The reaction Ga(C2H5)3(g) → Ga(C2H5)2* + C2H5* (dissociative adsorption) at the two atoms of one dimer (bare As and bare As) on clean InAs(001)-β2(2×4) (the dimer is a top one, 2.96 nm² cell) was studied in r2SCAN+rVV10, where its Ga-As distance at the transition state (a bond that the reaction forms) equals 4.20 Å, its C-As distance at the transition state (a bond that the reaction forms) equals 2.35 Å, its Ga-C distance at the transition state (a bond that the reaction breaks) equals 2.46 Å and its lower bound on the transition state's imaginary frequency equals 164 cm-1.